First-principles data

Task: estimate the r2SCAN+rVV10 result for a neutral As interstitial in Ba4As2ClI [P2/m] (32-atom cell, from the pure elements).
Answer: formation energy 1.00 eV

Q: What does DFT-LDA give for I substituting for Te in TiSTe [P2/m] (1 in 8) (remark: doubtful: it includes the strain energy of another functional's geometry)?
A: The substitutional energy is -0.73 eV.

Task: estimate the r²SCAN result for the (110) surface of MoPt2Si2Ge [Pmc21] (9.8 Å film).
Answer: nearest-neighbor distance averaged over all atoms 2.418 Å, film thickness t from the outermost nuclear positions 9.766 Å and shortest interatomic distance 2.347 Å

Q: What does GGA-PBEsol give for a (100)-oriented surface of CaHOF [Pmn21, No. 31] (thickness t = 5.3 Å)?
A: The EA is 1.40 eV.

Task: estimate the r²SCAN result for Pd substituting for Ni in TaNbNi [Fmmm] (1 in 12).
Answer: a 4.870 Å, lattice constant b 8.705 Å, unit-cell edge length c 8.874 Å, average distance from the impurity site to the 10 nearest atoms 2.657 Å and per-atom volume change ΔV/V0 1.000 %

Q: What does mTASK give for TlHg2CsTe4 [I222, No. 23]?
A: The median of the energy distribution of optical transitions is 4.389 eV.

Q: What does GGA-PBEsol give for a (100)-oriented surface of Fe2CaSiP [I4mm, No. 107] (thickness t = 7.7 Å)?
A: The E_surf is 2.10 J/m².

Q: What does GGA-PBEsol give for BiSrF5 [C2/c, No. 15] (remark: without LO-TO splitting)?
A: The top zone-centre optical mode is 419 1/cm.

Q: What does GGA-PBEsol give for Ag substituting for Cd in chalcopyrite CdSnAs2 [I-42d] (1 in 8) (remark: doubtful: the k-mesh, or the interpolation on it, may be too coarse)?
A: The a is 6.117 Å and the unit-cell edge length c is 11.90 Å.

Task: estimate the DFT-LDA result for Zn2Rh3MgO8 [R-3m, No. 166].
Answer: density of states within about 0.4 eV of the Fermi energy 0.489 states/eV per atom

Q: What does r²SCAN give for the (10-10) surface of Bi2AsTe [R-3m] (7.8 Å film)?
A: The nearest-neighbor distance averaged over all atoms is 2.880 Å, the film thickness t from the outermost nuclear positions is 6.803 Å and the shortest interatomic distance is 2.779 Å.

Task: estimate the GGA-PBEsol result for a (100)-oriented surface of NiNb2Ge2 [C2/m, No. 12] (thickness t = 12.8 Å).
Answer: work function 4.25 eV

Q: What does EAM (force field) give for Ag3AuMg [Cmcm, No. 63] (remark: doubtful: it relaxed to a cell whose proportions differ from the given one's by over 8%; without LO-TO splitting)?
A: The top zone-centre optical mode is 292 1/cm.

Q: What does r²SCAN give for the (10-10) surface of Mg6Pt2Ag [P-3m1] (11.9 Å film)?
A: The density of states within about 0.2 eV of the Fermi energy is 0.346 states/eV per atom.

Task: estimate the PBEsol+DMFT result for NiLaGe [P4/nmm, No. 129].
Answer: highest long-lived on-site d-electron moment in the paramagnetic (PM) phase 0.114 Bohr magnetons, highest instantaneous on-site magnetic moment of the d electrons 1.018 Bohr magnetons and mass enhancement factor 1.241

Task: estimate the DFT-LDA result for Ag2YLa [Fm-3m, No. 225] (remark: doubtful: it includes the strain energy of another functional's geometry).
Answer: ΔHf -0.27 eV atom⁻¹